Calculated properties

Within DFT-r2SCAN, a Ga atom (neighbours O at 1.89, 1.96, 2.04 and 2.07 Å; H at 1.52 Å; nearest metal Ga at 2.86 Å; 1.52 Å from the defect) at interstitial H (charge -1; as H on metal; nearest metals Ga at 1.5 Å, Ga at 2.9 Å, Ga at 2.9 Å, Ga at 3.0 Å and Ga at 3.3 Å) in amorphous Ga2O3 (remark: not checked against measurements; a learned potential made the glass; usually not the lowest form at this charge; without the cell's charged background, about 0.2 eV higher per unit of positive charge; with the core hole its sign may differ) is found to have a Ga 1s binding energy shift in the initial-state approximation, relative to the Ga mean in the pristine film of -0.72 eV and a ΔE_B(Ga 1s, initial state) with respect to the same site in the defect-free cell of -0.92 eV.
A Ga atom (bonded to 4 O; 3.61 Å from the defect) at interstitial H (charge -1; as H on metal; nearest metals Ga at 1.7 Å, In at 2.3 Å, Ga at 2.5 Å, Ga at 2.6 Å and Zn at 3.1 Å) in amorphous InGaZnO4 cooled from the melt at 270 K/ps was studied in DFT-r2SCAN (remark: not checked against measurements; a learned potential made the glass; usually not the lowest form at this charge; without the cell's charged background, about 0.2 eV higher per unit of positive charge; with the core hole its sign may differ), where its Ga 1s binding energy shift in the initial-state approximation, relative to the Ga mean in the pristine film equals -0.26 eV and its ΔE_B(Ga 1s, initial state) with respect to the same site in the defect-free cell equals -0.09 eV.
A Ga atom (bonded to 4 O; 3.42 Å from the defect) at interstitial H (charge -1; as a hydroxyl; nearest metals In at 2.5 Å, Zn at 2.5 Å, In at 2.6 Å, In at 2.6 Å and Zn at 2.7 Å) in amorphous indium gallium zinc oxide with an atomic ratio of In:Ga:Zn = 2:1:1 was studied in DFT-r2SCAN (remark: not checked against measurements; a learned potential made the glass; metals trap two of the electrons, and in HSE06 such forms are almost never as stable as charge +1; without the cell's charged background, about 0.2 eV higher per unit of positive charge; with the core hole its sign may differ), where its Ga 1s binding energy shift in the initial-state approximation, relative to the Ga mean in the pristine film equals 0.04 eV and its ΔE_B(Ga 1s, initial state) with respect to the same site in the defect-free cell equals 0.14 eV.
Within DFT-r2SCAN, a Ga atom (bonded to 4 O; 3.03 Å from the defect) at an O vacancy holding one H (charge +1; as H on metal; the missing O was bonded to 1 In, 1 Ga and 1 Zn; nearest metals Zn at 1.7 Å, Ga at 2.0 Å, In at 2.6 Å, Ga at 3.1 Å and Ga at 3.2 Å) in amorphous indium gallium zinc oxide with an atomic ratio of In:Ga:Zn = 1:3:2 (remark: not checked against measurements; a learned potential made the glass; without the cell's charged background, about 0.2 eV higher per unit of positive charge; with the core hole its sign may differ) is found to have a Ga 1s binding energy shift in the initial-state approximation, relative to the Ga mean in the pristine film of 0.26 eV and a ΔE_B(Ga 1s, initial state) with respect to the same site in the defect-free cell of 0.32 eV.